C on O's site next to F on O's site in monoclinic ZrO2 (P21/c) (charge 0, spin 1/2, on the O site with 4 Zr at a mean 2.21 Å and the O site with 3 Zr at a mean 2.09 Å, about C1 symmetry, nucleus: Zr with 5 O at 2.03 to 2.30 Å, 1 C at 2.20 Å and 1 F at 2.35 Å, 2.2 Å from the atom with the most spin) was studied in PBEsol on HSE06 geometries (remark: this charge is never the stable one; the isotropic part lacks core polarization), where its ⁹¹Zr anisotropic hyperfine coupling constant b (A∥ = a + 2b) equals -6.22 MHz.